{"formula": "monoclinic hafnium(IV) oxide", "sg": "P21/c", "case": "H_i–Zr_Hf center, charge 0, spin 1/2, about C1 symmetry, nucleus: H with 1 O at 0.98 Å and 1 Zr at 2.34 Å, part of the defect, 2.34 Å from the atom with the most spin", "xc": "PBEsol on HSE06 geometries", "remark": "this charge is never the stable one", "isotropic hyperfine constant a of the ¹H nucleus [MHz]": 7.64, "T(¹H) (A∥ = A_iso + 2T) [MHz]": 2.67, "Voronoi spin population of the atom [electrons]": 0.015}
{"formula": "reaction Si2Cl6* → 2 SiCl3* on Co/Si-terminated CoSi(100) precovered with 2.6 acac per nm²", "case": "1.56 nm² cell, acac: acetylacetonate", "xc": "optB88-vdW//rev-vdW-DF2", "remark": "the same calculation in rev-vdW-DF2 missed its lab check on clean surfaces' barriers; a lower path, on which other bonds change too, may exist", "forward activation barrier from the adsorbed reactant [eV]": 2.19, "TS energy vs. gas-phase reactant [eV]": 1.44}